Calculated properties

r²SCAN+rVV10 shifted to the HSE06 gap predicts that C10H8N2O4 in P21 has a refractive index at long wavelengths of 1.79, an electronic permittivity of 3.21, a refractive index at 589 nm of 1.85, a birefringence at long wavelengths of 0.304, a birefringence at 589 nm of 0.358 and a Abbe number of 18.
r²SCAN shifted to the HSE06 gap predicts that TlCuO in I-4m2 has a refractive index at long wavelengths of 2.77, an electronic permittivity of 7.66, a refractive index at 589 nm of 3.40, a birefringence at long wavelengths of 0.299, a birefringence at 589 nm of 0.683 and an onset of direct absorption at 1 per μm of 1.84 eV.
r²SCAN shifted to the HSE06 gap predicts that NaLi5Br6 in C2/m has a refractive index at long wavelengths of 1.79, an electronic permittivity of 3.21, a refractive index at 589 nm of 1.82, a birefringence at long wavelengths of 0.000, a birefringence at 589 nm of 0.000 and a Abbe number of 37.
r²SCAN shifted to the HSE06 gap gives RbVWO6 in No. 149 a refractive index at long wavelengths of 2.10, an electronic permittivity of 4.42, a refractive index at 589 nm of 2.21, a birefringence at long wavelengths of 0.190, a birefringence at 589 nm of 0.242 and a Abbe number of 13.
r²SCAN+rVV10 shifted to the HSE06 gap predicts that C2H6N4S in No. 2 has a refractive index at long wavelengths of 1.73, an electronic permittivity of 2.99, a refractive index at 589 nm of 1.76, a birefringence at long wavelengths of 0.173, a birefringence at 589 nm of 0.195 and a Abbe number of 32.
r²SCAN+rVV10 shifted to the HSE06 gap gives C11H8FNO in No. 2 a refractive index at long wavelengths of 1.86, an electronic permittivity of 3.45, a refractive index at 589 nm of 1.94, a birefringence at long wavelengths of 0.443, a birefringence at 589 nm of 0.549 and a Abbe number of 12.
r²SCAN shifted to the HSE06 gap + SOC gives SrPbTe2 in No. 123 a refractive index at long wavelengths of 3.90, an electronic permittivity of 15.2, a refractive index at 589 nm of 4.33, a birefringence at long wavelengths of 0.244, a birefringence at 589 nm of 0.010 and an onset of direct absorption at 1 per μm of 0.65 eV.
r²SCAN shifted to the HSE06 gap predicts that LiCa3P2H in No. 62 has a refractive index at long wavelengths of 2.58, an electronic permittivity of 6.63, a refractive index at 589 nm of 2.87, a birefringence at long wavelengths of 0.038, a birefringence at 589 nm of 0.076 and an onset of direct absorption at 1 per μm of 2.62 eV.
r²SCAN shifted to the HSE06 gap gives Li3CeSb2 in No. 164 a refractive index at long wavelengths of 3.45, an electronic permittivity of 11.9, a refractive index at 589 nm of 3.89, a birefringence at long wavelengths of 0.004, a birefringence at 589 nm of 0.494 and an onset of direct absorption at 1 per μm of 1.40 eV.
r²SCAN shifted to the HSE06 gap gives SrCd2O3 in Immm a refractive index at long wavelengths of 2.12, an electronic permittivity of 4.49, a refractive index at 589 nm of 2.22, a birefringence at long wavelengths of 0.032, a birefringence at 589 nm of 0.033 and an onset of direct absorption at 1 per μm of 2.82 eV.
r²SCAN+rVV10 shifted to the HSE06 gap gives Rb2SnP2 in No. 72 a refractive index at long wavelengths of 2.40, an electronic permittivity of 5.75, a refractive index at 589 nm of 2.67, a birefringence at long wavelengths of 0.288, a birefringence at 589 nm of 0.356 and an onset of direct absorption at 1 per μm of 2.43 eV.
r²SCAN+rVV10 shifted to the HSE06 gap predicts that C12H14CuN4O4 in No. 43 has a refractive index at long wavelengths of 1.65, an electronic permittivity of 2.71, a refractive index at 589 nm of 1.67, a birefringence at long wavelengths of 0.056, a birefringence at 589 nm of 0.065 and a Abbe number of 43.